Calculated properties

A substitutional Y impurity at the Hf site neighboring a substitutional P impurity at the Si site (Y_Hf–P_Si) in HfSiO4 (No. 141) (charge +1, spin 1/2, about Cs symmetry, nucleus: O with 1 Si at 1.59 Å, 1 Hf at 2.12 Å and 1 Y at 2.35 Å, 2.52 Å from the atom with the most spin) was studied in r2SCAN on HSE06 geometries (remark: in a test radical the isotropic part was over 25% off the all-electron value), where its ¹⁷O A_iso equals -3.29 MHz and its A_dip(¹⁷O) (A∥ = A_iso + 2A_dip) equals -6.54 MHz.

The phosphorus monovacancy (V_P) in GaP (in the q = +1 charge state) was studied in r2SCAN + T-matrix (remark: not checked against measurements; the defect's scattering is probably a little low; a charged defect's resonance can depend on the cell's size; a lower structure may have been missed; this charge state may not be the stable one; rough, as an atom is too loosely held to be harmonic), where its lowest phonon scattering resonance frequency (sharp or broad) from phase-shift analysis equals 0.87 THz.

Within G0W0@ωB97X-D3(BJ)//ωB97X-D3(BJ), gaseous Zn(CH2tBu)Cl (name: chloro(neopentyl)zinc) (remark: not checked against measurements) is found to have an electron binding energy of occupied level 14, numbered downward from the highest with degenerate levels taken together of 18.1 eV, an electron binding energy of occupied level 15, numbered downward from the highest with degenerate levels taken together of 21.8 eV, an electron binding energy of occupied level 16, numbered downward from the highest with degenerate levels taken together of 22.5 eV, an electron binding energy of occupied level 17, numbered downward from the highest with degenerate levels taken together of 24.0 eV and an electron binding energy of occupied level 18, numbered downward from the highest with degenerate levels taken together of 25.9 eV.

An ordered monolayer of the phosphonic acid C12H11O3P (R-PO(OH)2 → RPO3H* + H*, R = biphenyl-4-yl, H* on a surface anion) on clean AlN(10-10) surface was studied in r2SCAN+rVV10 on rev-vdW-DF2 geometries (remark: not checked against measurements; a small difference, which magnifies errors; at one density or more, protons moved, so the layer isn't quite the equation's product), where its reaction energy per additional molecule as coverage goes from 2.59 to 3.24 nm⁻² (negative if favourable) equals -8.5 eV.

Within LC-ωPBE-D3(BJ)/SMD//B3LYP-D4, strained SiO2 cluster model Si(OH)2O(SiH2O)2 (ring), Si-O bond of Si(OH)2-O, aqueous cleavage by HF with HCl (microsolvated by 3 additional H2O, c(preassociated etchant) = 1 mol/L, associative path) (remark: this method missed its lab check; in ωB97M-V/SMD it lies below a neighboring minimum, so is no barrier from that side; the vibrations don't confirm a saddle) is found to have a Gibbs free energy of the second transition state (H transfer) relative to the separated reactants at 25 °C of 47.4 kJ mol⁻¹.

Within LAK on r2SCAN geometries, an O atom (bonded to 3 In and 2 Zn; 3.55 Å from the defect) at interstitial H (charge +1; as a hydroxyl; nearest metals In at 2.3 Å, In at 2.5 Å, In at 2.6 Å, Zn at 2.7 Å and In at 2.8 Å) in amorphous multicomponent oxide with In, Ga and Zn cations in a mole ratio of 3:2:1 (remark: such values missed their lab check; a learned potential made the glass; the sign means little, as η is near 1) is found to have a ¹⁷O C_Q of -1.22 MHz.

cyclo[CHCHCHCHCHCHCHCH] adsorbate on the Al/Cu-terminated (001) surface of CuAl in its η2 phase (axis setting b < c < a) was studied in optB88-vdW//rev-vdW-DF2 (remark: the same calculation in rev-vdW-DF2 missed its lab check), where its Ead (negative = bound) equals -2.59 eV and its E_f (vs. CH4(g), H2(g)) equals 7.86 eV.

a freestanding HfO2 membrane with (011) faces and 8 cation layers, derived from the polar oIII polymorph (Pca2_1) (polar axis: c, adsorbates: none) was studied in r2SCAN+rVV10 (remark: not checked against measurements; it may have no barrier to the lower form; only metastable), where its ⟨M–O⟩ bond length of 2-coordinated O at the positive polar (P⁺) termination equals 2.00 angstrom, its average Bader charge of 2-fold coordinated O on the positive polar surface equals -1.28 e, its ⟨M–O⟩ bond length of 3-coordinated O at the positive polar (P⁺) termination equals 2.13 angstrom and its average Bader charge of 3-fold coordinated O on the positive polar surface equals -1.32 e.

Within harmonic transition-state theory on rev-vdW-DF2, the reaction Rh(EtCp)(chd)* → Rh(EtCp)* + chd* on Rh(111) precovered with 1.3 (EtCp) per nm² (1.57 nm² cell, chd: 1,3-cyclohexadiene) (remark: this method missed its lab check on clean surfaces' barriers; a lower path may have been missed; only an estimate, as no saddle converged; may be too fast, as any rise to the separated fragments isn't counted) is found to have a log10(k1/s⁻¹), forward step, T = 200 °C of -15.2, a log10(k1/s⁻¹), forward step, T = 300 °C of -10.2, a log10(k1/s⁻¹), forward step, T = 400 °C of -6.7 and a decadic logarithm of the reactive sticking coefficient at 300 °C in the absence of blocking by the layer of -17.4.

Within DFT (r2SCAN), a Ga atom (bonded to 4 O; 3.65 Å from the defect) at an O vacancy with one H 2.3 Å away (charge -1; as H on metal; the missing O was bonded to 3 In and 1 Ga; the metals nearest to the vacant site are In at 1.9 Å, In at 1.9 Å, Ga at 2.1 Å, In at 2.6 Å and Ga at 3.6 Å) in a-InGaZnO4 (remark: such values missed their lab check; a learned potential made the glass; it may ionize in a larger cell; metals trap two of the electrons, and in HSE06 such forms are almost never as stable as charge +1) is found to have a ⁷¹Ga quadrupole coupling C_Q (eQV_zz/h) of 11.6 MHz and an asymmetry ηQ of the quadrupole coupling tensor of 0.35.

An In atom (bonded to 5 O; 3.13 Å from the defect) at interstitial H (charge -1; as a hydroxyl; nearest metals In at 2.6 Å, In at 2.6 Å, In at 2.7 Å, In at 2.8 Å and In at 3.1 Å) in amorphous multicomponent oxide with In, Ga and Zn cations in a mole ratio of 10:1:1 was studied in HSE06 on r2SCAN geometries (remark: such values missed their lab check, which had only other elements; a learned potential made the glass; it may ionize in a larger cell; metals trap two of the electrons, and in HSE06 such forms are almost never as stable as charge +1), where its C_Q (e²qQ/h) of ¹¹⁵In equals -246 MHz.

the first transition state in the aqueous cleavage of the Si-C bond of SiF3-CH3 (a cluster model of a low-k organosilicate) by water (6 further explicit waters, in pure water, associative path; at this point: Si-O forms) was studied in ωB97M-V/SMD//B3LYP-D4, where its Wiberg bond index of the Si–C bond to the leaving group equals 0.85, its IAO partial charge of the central Si equals 2.01 e, its IAO charge q(C) of the leaving atom equals -0.95 e and its WBI(Si–O, forming) equals 0.06.

Within RPBE, Hf/Cu(100), single adatom at a close-packed step (remark: the same calculation in r2SCAN+rVV10 missed its lab check on barriers; the adatom is metastable, as it's lower once it enters or rearranges the surface) is found to have an Ea for hopping along the step foot of 0.327 eV, a downhill hopping barrier across the step, from the upper edge of 1.256 eV and an exchange barrier for interlayer transport down the step, measured from the upper-edge site of 0.213 eV.

A surface Zr atom (bonded to 6 O, and to N of the adsorbate; 1.1 Å below the adsorbate-free surface's top heavy atom; one of 4 alike) beside the adsorbed product of the step Hf(NMe2)3* → Hf(NMe2)2* + NMe2* (earlier: Hf(NMe2)4 dissociates at its bond to NMe2) on bare m-ZrO2(-111) surface (coverage = 0.75/nm2) was studied in PBEsol ΔSCF on r2SCAN+rVV10 geometries (remark: its lab check passed, but had no case like this; its calibration, in a metal, may not carry over; the product may have lower forms; less sure for a transition metal in a compound), where its EB(Zr 3d5/2) (adsorbate-free surface E_vac = 0, calibrated to one experimental line) equals 186.27 eV.

Within DD-RSH-CAM, Ag at an interstitial site (Ag_i) in luzonite AlGa3As4 (No. 215) (alloy with ordered site occupancies) is found to have a shortest Ag–Al bond length, q = +1 of 2.60 angstrom.

The reaction 1/2 F2(g) → F(surface) on bare W(100) following fluorine adsorption, 30.0 × 10¹⁴ cm⁻² F added (0.80 nm² slab cell) was studied in rev-vdW-DF2//r2SCAN+rVV10 (remark: r2SCAN+rVV10 missed its lab check; a rebuilt layer, which a real surface needn't reach; r2SCAN+rVV10's magnetism here may be an artefact), where its coverage-averaged reaction energy, 0 → this coverage equals -3.59 eV and its ΔEr averaged over the coverage interval starting at 20.0 nm⁻² and ending at this coverage equals -3.12 eV.

The etch step (*CH2)SiF(CH3)2 + H2O(g) → *CH3 + SiF(CH3)2(OH)(g) (H2O breaking the last Si-C back bond) on low-cristobalite SiO2(101) carrying 4.9 single silanol (≡Si–OH) sites per nm² (A_cell = 1.63 nm²) was studied in HSE06-D3(BJ)//r2SCAN+rVV10 with a ωB97M-V cluster correction (remark: r2SCAN+rVV10 missed its lab check on barriers), where its E_act (adsorbed reactants → TS) equals 2.37 eV, its TS energy relative to isolated reactants equals 1.75 eV and its activation energy of the reverse reaction starting from the adsorbed products equals 2.95 eV.

Within LAK on r2SCAN geometries, an O atom (bonded to 3 In at 2.05 to 2.10 Å) in amorphous In-Ga oxide (In:Ga = 3:1) (defect-free, quenched sample 7) (remark: such values missed their lab check; a learned potential made the glass) is found to have a ¹⁷O C_Q of 4.06 MHz.

Within rev-vdW-DF2//r2SCAN+rVV10, the etch step (*Ge)2(*SiH)Ge• + ClF3(g) → (*Ge)2(*SiH)GeF + ClF2(g) (the dangling bond taking F from ClF3) on H-terminated Si0.5Ge0.5(100)-(2×1) with one H per dimer atom (A_cell = 1.22 nm²) (remark: not checked against measurements; one random arrangement of the alloy; other bonds change too) is found to have an E(adsorbed products) − E(separated reactants) of -4.80 eV.

The (10-10) surface plane of HfSe2 (No. 164) (1T polytype, 16.2 Å slab relaxed in a 1×1 surface cell, cleaved between atomic planes 1.08 Å apart, Se-terminated on both sides, surface Se atom) was studied in r2SCAN+rVV10, where its z − z_bulk (z along the outward surface normal) equals 0.24 angstrom, its lateral displacement relative to the bulk-terminated position equals 0.28 angstrom, its QTAIM atomic charge equals -0.96 e and its shortest Se-Hf interatomic distance equals 2.549 angstrom.

Within ωB97M-V/SMD//B3LYP-D4 with 12 explicit outer waters, aqueous [Co(CH2N5)(OH)(H2O)4]⁺ (octahedral, singlet, ligand bound by 1 ring N; ligand, in any protonation state: 5-aminotetrazolate) is found to have a total IAO charge on the outer water molecules of 0.27 e.

a 5-atom Zn cluster on monolayer MoSe2 (lowest flat-lying form) was studied in r2SCAN+rVV10, where its shortest Zn-Zn bond length in the cluster equals 2.53 angstrom, its shortest distance to a surface Se atom equals 2.96 angstrom, its overall charge state of the cluster from Bader charge analysis equals 0.47 e, its μ_spin(cluster), Hirshfeld equals 0.0 Bohr magnetons and its E_adh (vs. isolated cluster at its as-adsorbed geometry, positive if bound) equals 1.75 eV.

gaseous Ge(Me-amd)2⁺ (doublet, cation of: bis(N,N'-dimethylacetamidinato)germanium) was studied in ωB97X-D3(BJ), where its zero point energy (ZPE) equals 7.219 eV.

Within HSE06 on r2SCAN geometries, a Zn atom (bonded to 4 O; 3.48 Å from the defect) at interstitial H (charge -1; as a hydroxyl; nearest metals Zn at 2.4 Å, Ga at 2.4 Å, Ga at 2.6 Å, Ga at 2.8 Å and Zn at 3.1 Å) in amorphous multicomponent oxide with In, Ga and Zn cations in a mole ratio of 1:3:6 (remark: such values missed their lab check; a learned potential made the glass; metals trap two of the electrons, and in HSE06 such forms are almost never as stable as charge +1) is found to have a ⁶⁷Zn quadrupole coupling constant (C_Q) of -20.2 MHz.